Calculated properties

compound; space group; system; theory; remark; distance from Cl to Si (the 4 nearest Si) [Å]; stretching force constant between Cl and Si (the 4 nearest Si) [eV/Å²]
3C-silicon carbide; F-43m, cubic; chlorine on the carbon site, charge +1; DFT (PBEsol); from a small supercell, whose images affect the defect strongly; 2.33; 1.6